Task: estimate the rev-vdW-DF2//r2SCAN+rVV10 result for the reaction O-H* + Ru(EtCp)2 → O-Ru(EtCp)* + EtCpH (Ru(EtCp)2 = bis(ethylcyclopentadienyl)ruthenium) at a full inhibitor layer of octylphosphonic acid (bound by OctPO3H2 + OH* → PC8H18O3* + H2O; 4.1 per nm²), less one molecule per cell, on amorphous SiO2 with 4.1 OH per nm² (1.45 nm² cell) (remark: not checked against measurements; one patch of a glass that a learned potential made; the reference layer relaxed to a lower form; the slab has a lower form).
Answer: reaction energy from the separated reactants to the adsorbed products 1.66 eV